First-principles data

Crystal & Symmetry & Case & Theory & Remark & Result \\
\hline
tungsten diselenide & P6$_{3}$/mmc & 2H, relaxed (pure) shear in the (0001)[2-1-10] system & r²SCAN+rVV10 & this method missed its lab check & ideal shear strength (first maximum of the true stress) 0.68 GPa; theoretical strength as a fraction of the shear modulus (τ$_{th}$/μ) 0.043 \\
SiC & P63mc & wurtzite structure, in shear on (10-10) along [-12-10], other stresses relaxed & RPBE & the same calculation in r2SCAN missed its lab check & ideal shear strength (first maximum of the true stress) 34.8 GPa \\
hafnium & P6$_{3}$/mmc & under (0001)[1-100] shear, all other stress components relaxed & r2SCAN & this method missed its lab check & ideal shear strength (first maximum of the true stress) 6.56 GPa; theoretical strength as a fraction of the shear modulus (τ$_{th}$/μ) 0.105 \\
indium arsenide & F-43m & under (001)[100] shear, all other stress components relaxed & PBEsol & the same calculation in r2SCAN missed its lab check & ideal shear strength (first maximum of the true stress) 7.17 GPa \\